Computed values

Within r2SCAN+rVV10, polar orthorhombic (Pca21) Hf0.5Zr0.5O2 with Sr on 3.12% of the cation sites and compensating vacancies on 1.56% of the O sites ((111) film, biaxial strain ε = -1%, one quasi-random cation arrangement in a Zr16Hf15SrO63 cell) is found to have a mean Born effective charge of Sr of 2.66 e, a mean Born effective charge of Hf of 5.23 e, a mean Born effective charge of Zr of 5.30 e and a mean Born effective charge of O of -2.63 e.